rutile TiO2 in P42/mnm, Rh on Ti's site, charge 0, spin 1/2, about C2h symmetry, nucleus: Rh with 6 O at 1.95 to 2.00 Å, part of the defect and with the most spin; r²SCAN on HSE06 geometries; net spin on the atom (in its Voronoi cell): 0.594 electrons
a-In-Zn-O (cation ratio In:Zn = 2:1), In atom (bonded to 6 O; to 4 O without the defect; 3.95 Å from the defect) at an O vacancy (charge 0; the missing O was bonded to 3 In; nearest metals In at 1.7 Å, In at 2.1 Å, In at 3.4 Å, In at 3.6 Å and In at 3.8 Å); LAK on r²SCAN geometries (remark: such values missed their lab check, which had only other elements; a learned potential made the glass; it may ionize in a larger cell); quadrupole coupling C_Q of ¹¹⁵In: 250 MHz
Cu2O in Pn-3m, interstitial H, net spin 0 μB at charge +1 and 1 μB at charge 0, in a metastable form at charge +1; HISS (remark: such values missed their lab check); emission width at 0 K (electron capture at charge +1): 0.18 eV; emission width at 0 K (hole capture at charge 0): 0.15 eV
monoclinic HfO2 in P21/c, Si-on-Hf substitution paired with a Sr-on-Hf substitution (Si_Hf–Sr_Hf), charge -2, atom: O with 1 Si at 1.66 Å, 1 Hf at 2.08 Å and 1 Sr at 2.41 Å, 1.7 Å from the defect; PBEsol ΔSCF on r²SCAN geometries (remark: such values missed their lab check); core-level O 1s binding-energy shift (relative to the same site in the perfect crystal): 0.10 eV; core-level O 1s binding-energy shift (relative to the mean over O's sites in the perfect crystal): -0.14 eV
diamond-cubic Ge in Fd-3m, N on Ge's site next to Sn on Ge's site, net spin 1 μB at charge 0 and 0 μB at charge -1; HISS (remark: one vibration describes it poorly; such barriers missed their lab check, and real ones can be far lower); Marcus capture barrier (hole capture at charge -1): 0.01 eV
Si-I, Ge at a substitutional site paired with S at a substitutional site (Ge_Si–S_Si), charge +1, spin 1/2, about C3v symmetry, nucleus: S with 3 Si at 2.34 Å, part of the defect, 2.87 Å from the atom with the most spin; HSE06 (remark: the isotropic part lacks core polarization); isotropic ³³S hyperfine coupling a: 193 MHz; axial ³³S hyperfine coupling b (A∥ = a + 2b): 0.42 MHz
Nb in Im-3m, O at an interstitial site paired with a monovacancy (O_i–V_Nb); r2SCAN (remark: not checked against measurements); formation energy relative to that of O's most stable site: 2.12 eV
reduction [TeO2F4]²⁻ + 2 H⁺ + 2 e⁻ = [TeOF4]²⁻ + H2O in aqueous solution; ωB97M-V/SMD//B3LYP-D4 with 12 explicit outer waters plus a DLPNO-CCSD(T) correction found without them (remark: the method's mean absolute error on like measurements is 0.08 V); standard reduction potential vs SHE: 1.10 V
Mo in Im-3m, Ti-S pair (Ti on Mo's site and S on Mo's site), 108-site supercell, 2.47 Å apart, on lattice sites 2.73 Å apart, sharing no host neighbours; r2SCAN; shortest S-Mo distance: 2.59 Å; displacement of S off the lattice site: 0.32 Å
TS4 for the aqueous cleavage of the Si-O bond in the SiF3-OSi(OH)3 cluster model of SiO2 by H3PO4, 1 further explicit water, etchant at 1 mol/L, associative path; at this point: Si-O breaks; ωB97M-V/SMD//B3LYP-D4; intrinsic atomic orbital charge on the central Si: 2.05 e; intrinsic atomic orbital charge on the leaving O: -0.90 e
wurtzite AlN, C-on-Al substitution (C_Al), total magnetization (μB): 0 for q = +1, 1 for q = 0; r2SCAN (remark: such energies were too low in their lab check); vertical photoionization energy (electron release from charge 0): 2.97 eV; vertical emission energy if radiative (hole capture at charge 0): 1.94 eV
polar orthorhombic (Pca21) Hf0.75Zr0.25O2 with Sc on 12.5% of the cation sites and compensating vacancies on 3.12% of the O sites, cell and ions relaxed to zero stress, single Hf21Zr7Sc4O62 SQS cell; r²SCAN+rVV10; effective coordination number of O: 3.4; mean bond length of O: 2.130 Å
4H-SiC, Al-on-Si substitution paired with an O-on-C substitution (Al_Si–O_C), 4H polytype, charge 0, spin 1/2, on the hexagonal site of C and the quasi-cubic site of Si, about C1 symmetry, nucleus: C with 4 Si at 1.85 to 1.88 Å, 1.85 Å from the atom with the most spin; HSE06; principal ¹³C hyperfine value (smallest in size): 0.14 MHz; principal ¹³C hyperfine value (middle in size): 0.28 MHz; principal ¹³C hyperfine value (largest in size): 11.2 MHz; core-polarization part of the isotropic ¹³C hyperfine coupling: -2.08 MHz
HfO2 in the polar orthorhombic phase (space group Pca2_1, No. 29) with uncompensated V_O on 3.12% of O sites, (111) film, biaxial strain of 0%, Hf32O62 cell, homogeneous reversal via Pbcm in which oxygen passes through the cation planes; PBEsol (remark: the same calculation in r2SCAN+rVV10 missed its lab check; real films switch at far lower fields); intrinsic coercive field from the path's steepest slope (forward): 16.9 MV/cm; intrinsic coercive field from the path's steepest slope (backward): 16.9 MV/cm
single Au adatom at a close-packed step on the Rh(100) surface; PBEsol (remark: the same calculation in r2SCAN+rVV10 missed its lab check on barriers); hopping barrier on the upper terrace: 0.656 eV; hopping barrier along the step's foot: 0.418 eV; barrier for descending the step by a hop, from its upper edge: 0.797 eV; Ehrlich-Schwoebel barrier by a hop (descent saddle less terrace saddle): 0.142 eV
polar orthorhombic (Pca21) HfO2 with Lu on 6.25% of the cation sites and compensating vacancies on 1.56% of the O sites, ε = 0% (biaxial), (001) film, Hf30Lu2O63 SQS supercell, uniform P reversal, spacer and polar layers trading places; r²SCAN+rVV10 (remark: not checked against measurements); switching barrier: 67.5 meV per formula unit; energy of the reversed state relative to the start, with the dopants left in place: 13.7 meV per formula unit; spontaneous polarization (half the charge switched along c): 50.1 μC/cm²
Mo(NH3)(PF3)3* → Mo(PF3)3* + NH3* on the Mo/N-terminated β-Mo2N(001) surface; harmonic transition-state theory on optB88-vdW//rev-vdW-DF2 (remark: the same calculation in rev-vdW-DF2 missed its lab check on barriers; the program warned about an electronic state); log10 of the backward rate constant in s⁻¹ (300 °C, per site at unit coverages): 8.8
Ru in Fm-3m, tensile loading in the [210] direction, uniaxial stress state; r2SCAN (remark: not checked against measurements; approximate; only a few wavevectors were tested); true stress at the first instability (by a soft phonon): 20.6 GPa; engineering tensile strain at the first instability: 5.5 %
a-In–Ga–Zn–O with cation ratio In:Ga:Zn = 1:4:1, Ga atom (neighbours O at 1.79, 1.80, 1.89 and 1.91 Å; nearest metal In at 2.80 Å; 2.71 Å from the defect) at an O vacancy (charge +2; the missing O was bonded to 3 Ga; nearest metals Ga at 2.4 Å, Ga at 2.7 Å, Ga at 2.9 Å, Ga at 3.3 Å and Ga at 3.5 Å); HSE06 on r²SCAN geometries (remark: such values missed their lab check; a learned potential made the glass); quadrupole coupling C_Q of ⁷¹Ga: -24.6 MHz; field-gradient asymmetry η: 0.44
amorphous In-Zn oxide (In:Zn = 1:3), O atom (bonded to 1 In and 2 Zn at 1.97 to 2.10 Å), defect-free, quenched sample 5; HSE06 on r²SCAN geometries (remark: such values missed their lab check; a learned potential made the glass; the sign means little, as η is near 1); quadrupole coupling C_Q of ¹⁷O: -2.32 MHz
a-In-Zn-O (cation ratio In:Zn = 1:2), Zn atom (bonded to 4 O; 3.59 Å from the defect) at an O vacancy holding one H (charge +1; as H on metal; the missing O was bonded to 2 In and 2 Zn; nearest metals Zn at 1.9 Å, In at 2.0 Å, Zn at 2.3 Å, In at 2.4 Å and Zn at 3.3 Å); r2SCAN (remark: not checked against measurements; a learned potential made the glass; without the cell's charged background, about 0.2 eV higher per unit of positive charge; with the core hole its sign may differ); initial-state Zn 1s binding-energy shift (relative to its element's mean in the defect-free film): -0.19 eV; initial-state Zn 1s binding-energy shift (relative to the same atom without the defect): -0.09 eV
homogeneous gas-phase protolytic reaction between SiHClI2 and HCl producing SiCl2I2 and H2; PW6B95-D3(BJ)//ωB97X-D3(BJ); reaction enthalpy at 298 K: -75.8 kJ/mol
monoclinic ZrO2 in P21/c, Sr-on-Zr substitution paired with a missing O atom (Sr_Zr–V_O), charge-state-specific ground-state geometry; HSE06 (remark: not checked against measurements); change in formation energy at a hydrostatic volume change of -1.5% (charge -2, Fermi level at the valence band top): 184 meV; change in formation energy at a hydrostatic volume change of +1.5% (charge -2, Fermi level at the valence band top): -175 meV; change in formation energy at -2% biaxial strain in the (001) plane (charge -2, Fermi level at the valence band top): 590 meV; change in formation energy at +2% biaxial strain in the (001) plane (charge -2, Fermi level at the valence band top): -501 meV; change in formation energy at -1% strain under uniaxial stress along [100] (charge -2, Fermi level at the valence band top): 104 meV; change in formation energy at +1% strain under uniaxial stress along [100] (charge -2, Fermi level at the valence band top): -114 meV
reaction of Al(CH3CH(CH2)CH3)2* with Ti(CH3)Cl3* to form Al(CH3CH(CH2)CH3)2Cl* and Ti(CH3)Cl2* on Al-terminated Al3Ti(110); rev-vdW-DF2 (remark: this method missed its lab check; only an estimate, as no saddle converged); activation barrier from the separately adsorbed reactants: 0.51 eV
clean GaAs(001) with the β2(2×4) reconstruction, reaction CCl4(g) → CCl3* + Cl* (dissociative adsorption; CCl3 goes to the As atom and Cl to the Ga atom) at a threefold atom at the trench's edge and the dimer atom that it bears (bare Ga and bare As), 2.55 nm² surface cell; rev-vdW-DF2//r²SCAN+rVV10 (remark: r2SCAN+rVV10 missed its lab check on barriers; a carrier lies partly on the slab's underside; a spin crossing wasn't calculated; a structure isn't fully relaxed; its electronic state is in doubt; the path was followed in a higher electronic state); activation barrier (largest rise from a minimum to a saddle): 0.37 eV; transition-state energy (relative to the separated reactants): -0.09 eV; reverse barrier (largest rise from a minimum to a saddle): 1.89 eV; overall barrier (largest rise from any state to a later one): 0.37 eV
bare CoSi2(111), ending in a Si-Co-Si trilayer, ordered monolayer of the carboxylic acid C19H38O2 (R-COOH → RCOO* + ½ H2, R = octadecyl); BEEF-vdW on rev-vdW-DF2 geometries (remark: not checked against measurements; a small difference, which magnifies errors); reaction energy per added molecule (on going from 3.28 to 4.10 per nm², negative if favourable): -2.7 eV; reaction energy per added molecule (on going from 4.10 to 5.47 per nm², negative if favourable): 7.3 eV
α-cristobalite SiO2(101) with 4.9 Q³ silanols/nm², O atom (in C2H7O3Si; bonded to H and O; accepting an H bond from O, donating an H bond to O) of the adsorbed product of the step O-SiHMe2* + O3 → O-SiMe2(OOOH)* (earlier: SiH2Me2 binds at O-H and loses H as H2), coverage 0.61 × 10¹⁴ cm⁻²; r²SCAN ΔSCF on r²SCAN+rVV10 geometries (remark: not checked against measurements; the product may have lower forms); initial-state part of the O 1s shift (relative to O bonded to O in gaseous O3): -1.10 eV
a-In-Ga-O (cation ratio In:Ga = 1:5), O atom (bonded to 1 In and 3 Ga at 1.89 to 2.26 Å), quenched structure 6, no defects; HSE06 on r²SCAN geometries (remark: such values missed their lab check; a learned potential made the glass); quadrupole coupling C_Q of ¹⁷O: 3.46 MHz
reaction CH3OH* → CH3* + OH* on Ir(111) precovered with 2.5 Me-amd per nm², 1.61 nm² cell, Me-amd: N,N'-dimethylacetamidinate; r²SCAN+rVV10//rev-vdW-DF2 (remark: the same calculation in rev-vdW-DF2 missed its lab check on clean surfaces' barriers; a lower path, on which other bonds change too, may exist; it binds differently on the clean surface; the clean surface's cell may differ in width); energy of the transition state less that on the clean surface, both relative to the gas: -0.05 eV
interstitial O near the monoclinic HfO2(001)/amorphous SiO2 interface, 6.3 Å into the monoclinic HfO2 from interface 1, bonded to 3 Hf + 1 O at charge +2, bonded to 3 Hf at charge -2; TASK (remark: one site in one model; a metastable level in HSE06; the defect moves or rebonds away from this site; its depth differs with its charge; the same calculation in HSE06 missed its lab check); transition level above valence band of monoclinic HfO2 (-1/-2): 1.29 eV
a-In–Ga–Zn–O with cation ratio In:Ga:Zn = 1:1:2, O atom (bonded to 1 Ga and 2 Zn; 2.41 Å from the defect) at interstitial H (charge -1; as H on metal; nearest metals Ga at 1.7 Å, Zn at 1.8 Å, Zn at 2.3 Å, Ga at 2.4 Å and Ga at 3.5 Å); HSE06 on r²SCAN geometries (remark: such values missed their lab check; a learned potential made the glass; usually not the lowest form at this charge); quadrupole coupling C_Q of ¹⁷O: 3.56 MHz
an O vacancy with added F near the interface of amorphous ZrO2 on amorphous Al2O3, 0.1 Å into the amorphous Al2O3 from interface 1; r2SCAN (remark: one site in one model; the defect moves or rebonds away from this site; a lower structure may be missing; includes a wider rearrangement of the stack; not checked against measurements); binding energy (positive if bound) relative to a free F atom (charge +2 before and after): 2.05 eV; binding energy (positive if bound) relative to a free F atom (Fermi level at the VBM of amorphous ZrO2): 2.19 eV; binding energy (positive if bound) relative to a free F atom (Fermi level at mid-gap of amorphous ZrO2): 4.19 eV